rev-vdW-DF2 run on atomic phosphorus adsorbed as a layer on Ru(0001), periodic surface cell of 1.02 square nanometres (remark: at best metastable in rev-vdW-DF2; a forced packing, past saturation) finished: electron work function at a surface coverage of 16.7 nm⁻² = 4.86 eV, mean net charge per adsorbate from Bader analysis, coverage 16.7 per nm² = 0.00 e, electron work function at a surface coverage of 17.7 nm⁻² = 4.73 eV, mean net charge per adsorbate from Bader analysis, coverage 17.7 per nm² = -0.02 e
RPBE on rescaled r2SCAN geometries run on Mo (Im-3m), free-standing (110) slab, 1.12 nm thick,, thickness: 5 atomic layers, adsorbate: H (ordered, top side only), coverage: 7.1 atoms/nm² (remark: this method missed its lab check on elements' work functions) finished: average work function of the top and bottom surfaces = 4.39 eV